DFT results

At the RPBE//rev-vdW-DF2 level, adsorbed CH3CC on Al-terminated Ni2Al3(10-11) (remark: the same calculation in rev-vdW-DF2 missed its lab check) shows a formation energy w.r.t. CH4(g) + H2(g) of 3.86 eV.
At the RPBE//rev-vdW-DF2 level, SiCl adsorbed on Si-terminated NiSi2(111) precovered with 15.6 Si per nm² (1.15 nm² cell) (remark: the same calculation in rev-vdW-DF2 missed its lab check on clean surfaces; the surface itself rearranges) shows a ΔE_form with SiH4, HCl and H2 gases as the energy reference of -0.11 eV and an adsorption energy penalty vs. the clean surface (positive = weaker binding) of 0.33 eV.
At the rev-vdW-DF2 level, atomic O adsorbed on Al-terminated RuAl(100) precovered with 13.0 O per nm² (1.07 nm² cell) (remark: this method missed its lab check on clean surfaces; the surface itself rearranges; the layer rearranges into a lower form than its reference; may include a further rebuilding of the surface) shows a formation energy w.r.t. H2O(g) + H2(g) of -0.93 eV and an adsorption energy penalty vs. the clean surface (positive = weaker binding) of 0.18 eV.
According to r²SCAN+rVV10//rev-vdW-DF2, SiH3SiH2 adsorbed on Si-terminated IrSi(011) (axes b < a < c) carrying 5.1 preadsorbed F per nm² (in-plane cell area 1.57 nm²) (remark: the same calculation in rev-vdW-DF2 missed its lab check on clean surfaces; a bond is so stretched that an adsorbate may be little more than its pieces) has a formation energy w.r.t. SiH4(g) + H2(g) of -2.30 eV.
According to HISS, a vacant As site close to the coherent, pseudomorphic Al0.25Ga0.75As/GaAs(001) interface (5.0 Å into the Al0.25Ga0.75As from interface 1, at a site bonded to 1 Al + 3 Ga, Fermi level at the VBM of GaAs, against grey As) (remark: one site in one model; the defect moves or rebonds away from this site; not converged with the cell's size; not checked against measurements) has an E_f (q = -3) of 7.68 eV.
At the HSE06 hybrid DFT level, interstitial hydrogen close to the interface between SiO2 and GaN(1-100) (2.1 Å into the amorphous SiO2 from interface 1, bonded to 1 O at charge +1, bonded to 1 Ga at charge -1, Fermi level at the VBM of GaN, against H2 molecules) (remark: one site in one model; its depth differs with its charge; not checked against measurements) shows an E_f (q = -1) of 4.53 eV.
According to r2SCAN meta-GGA, near-interfacial Si-site C in the SiO2/4H-SiC(1-100) system (0.3 Å into the 4H-SiC from interface 2, at a site bonded to 3 C + 1 O, Fermi level at the VBM of 4H-SiC, against graphite and Si) (remark: one site in one model; includes a wider rearrangement of the stack; not checked against measurements) has an E_f (q = +2) of 4.80 eV.
At the HISS level, silver interstitial near the heterointerface of an amorphous Al2O3 film on amorphous InGa3Zn2O8 (1.5 Å into the amorphous InGa3Zn2O8 from interface 2, bonded to 4 O at charge +3, bonded to 3 O + 1 Zn at charge +1, Fermi level at the VBM of amorphous InGa3Zn2O8, against fcc Ag) (remark: one site in one model; includes a wider rearrangement of the stack; the defect moves or rebonds away from this site; not converged with the cell's size; a hybrid's energy for a metal is a doubtful reference; not checked against measurements) shows an E_f (q = +3) of -4.44 eV and an E_f (q = +2) of -3.36 eV.
According to r²SCAN+rVV10//rev-vdW-DF2, NH2NH adsorbed on Ir(211) precovered with hexafluoroacetylacetonate at 1.6 per nm² (1.82 nm² cell, hfac: hexafluoroacetylacetonate) (remark: the same calculation in rev-vdW-DF2 missed its lab check on clean surfaces) has a formation energy w.r.t. NH3(g) + H2(g) of -0.09 eV.
At the rev-vdW-DF2 level, Al(CH3CH(CH2)CH3)F adsorbed on Al-terminated D023-ZrAl3(110) (remark: this method missed its lab check) shows a formation energy relative to Al(s), CH4(g), HF(g) and H2(g) of -0.14 eV.
At the optB88-vdW//rev-vdW-DF2 level, SiH2 on Ru/Si-terminated RuSi(110) (CsCl type) with 8.2 Si/nm² precoverage (in-plane cell area 0.97 nm²) (remark: the same calculation in rev-vdW-DF2 missed its lab check on clean surfaces) shows a formation energy w.r.t. SiH4(g) + H2(g) of -0.95 eV and an adsorption energy penalty vs. the clean surface (positive = weaker binding) of -0.24 eV.
At the r2SCAN meta-GGA level, indium substituting for hafnium near the interface of amorphous HfO2 on amorphous InGa3Zn2O8 (site 0.4 Å deep on the a-HfO2 side of interface 1, coordinated by 6 O, E_F = E_VBM(a-InGa3Zn2O8), μ_In from tetragonal In and μ_Hf from hcp Hf) (remark: one site in one model; not checked against measurements) shows an E_f (q = -1) of 8.00 eV.
According to HSE06 hybrid DFT, the F_O defect in a-Ga-Zn-O (Ga/Zn = 1/5) (relative to half a molecule each of F2 and O2, electron chemical potential at the CBM, O site with original nearest neighbours Ga at 1.80, 1.82 Å and Zn at 1.96 Å) (remark: a learned potential made the glass; not checked against measurements; one site in one model; includes a lasting rearrangement of the glass) has an E_f (q = +1) of -0.84 eV.
At the r2SCAN meta-GGA level, interstitial hydrogen close to the interface between HfO2 and GaAs(110) (5.4 Å into the amorphous HfO2 from interface 1, the upper (110) face of GaAs against HfO2, bonded to 1 O at charge +1, bonded to 2 Hf at charge -1, Fermi level at the VBM of GaAs, against H2 molecules) (remark: one site in one model; not checked against measurements) shows an E_f (q = +1) of 0.71 eV and an E_f (q = -1) of 0.45 eV.
According to HSE06 hybrid DFT, V_In near the Al2O3/In-terminated InP(001) interface (0.2 Å into the InP from interface 1, the upper cation-terminated (001) face of InP against Al2O3, at a site bonded to 3 O + 2 P, Fermi level at the VBM of InP, against tetragonal In) (remark: one site in one model; includes a wider rearrangement of the stack; a hybrid's energy for a metal is a doubtful reference; not checked against measurements) has an E_f (q = +3) of -0.21 eV and an E_f (q = 0) of 4.73 eV.
At the HSE06 hybrid DFT level, an O vacancy near the interface of SiO2 on Si(110) (0.7 Å into the amorphous SiO2 from interface 1, at a site bonded to 2 Si, Fermi level at the VBM of Si, against O2 molecules) (remark: one site in one model; not checked against measurements) shows an E_f (q = 0) of 4.95 eV.
At the HISS level, H interstitial near the a-SiO2/β-Ga2O3(-201) interface (1.6 Å into the amorphous SiO2 from interface 2, bonded to 1 O at charge +1, bonded to 1 Ga at charge -1, Fermi level at the VBM of β-Ga2O3, against H2 molecules) (remark: one site in one model; not checked against measurements) shows an E_f (q = -1) of 4.70 eV.
At the HSE06 (relaxed in HSE06) level, interstitial Cl in amorphous In-Ga-Zn oxide (In:Ga:Zn = 1:2:1) (at a site where it rests at charge -1 as a chloride ion, with Cl bonded to Zn at 2.30 Å, In at 2.82 Å, Fermi level at the conduction band minimum, against ½Cl2) (remark: a learned potential made the glass; not checked against measurements; one site in one model) shows an E_f (q = -1) of -0.11 eV.
At the RPBE//rev-vdW-DF2 level, adsorbed SiH3SiH2 on Si-terminated Mo5Si3(110) (remark: the same calculation in rev-vdW-DF2 missed its lab check) shows a formation energy w.r.t. SiH4(g) + H2(g) of -0.48 eV.
According to r2SCAN meta-GGA, V_Si near the interface of SiO2 on a strain-relaxed Si0.25Ge0.75(001) substrate (1.0 Å into the Si0.25Ge0.75 from interface 1, at a site bonded to 1 Ge + 1 O + 2 Si, Fermi level at the VBM of Si0.25Ge0.75, against Si) (remark: one site in one model; a nearby site is lower; a lower state of another sort isn't counted; includes a wider rearrangement of the stack; its rebonding leaves an atom further out short of a bond; not checked against measurements) has an E_f (q = 0) of 2.47 eV.
At the optB88-vdW//rev-vdW-DF2 level, a SiH2CH3 adsorbate on Si-terminated NbSi2(10-12) bearing 16.9 Nb atoms nm⁻² (in-plane cell area 1.53 nm²) (remark: the same calculation in rev-vdW-DF2 missed its lab check on clean surfaces; the surface itself rearranges; the layer rearranges into a lower form than its reference; an adsorbed state may be short-lived; the layer is metastable) shows a ΔE_form with CH4, SiH4 and H2 gases as the energy reference of -1.91 eV and an adsorption energy penalty vs. the clean surface (positive = weaker binding) of -1.27 eV.
According to HSE06 hybrid DFT, Hf on Si's site near the interface of monoclinic HfO2(001) on amorphous SiO2 (2.6 Å into the amorphous SiO2 from interface 2, at a site bonded to 4 O, Fermi level at the VBM of monoclinic HfO2, against hcp Hf and Si) (remark: one site in one model; includes a wider rearrangement of the stack; its depth differs with its charge; a hybrid's energy for a metal is a doubtful reference; not checked against measurements) has an E_f (q = +2) of -3.51 eV.
According to r²SCAN+rVV10//rev-vdW-DF2, Hf(cyclo[CCHCHCHCH])Cl adsorbed on Hf/N-terminated HfN(100) (remark: the same calculation in rev-vdW-DF2 missed its lab check) has a formation energy relative to Hf(s), CH4(g), HCl(g) and H2(g) of 2.27 eV.
At the r²SCAN+rVV10 level, interstitial H near the interface of amorphous Al2O3 on SnO(001) (0.0 Å into the SnO from interface 1, bonded to 1 O at charge +1, bonded to 1 Sn at charge -1, Fermi level at the VBM of SnO, against H2 molecules) (remark: one site in one model; not checked against measurements) shows an E_f (q = -1) of 1.00 eV.